DFT results

DFT (r2SCAN) gives MoRuP<sub>8</sub> (P-31c) (no spin) a bulk modulus of 153 GPa. derived from AMSET without the carriers' screening of phonons (r2SCAN's bands fitted to HSE06's, with spin-orbit coupling), and from the phonons' Boltzmann equation (r2SCAN+U) gives wulfenite (lead molybdate) (I4<sub>1</sub>/a) (temperature: 300) a peak figure of merit with electrons at 900 K for the lattice scaled from 300 K of 0.6.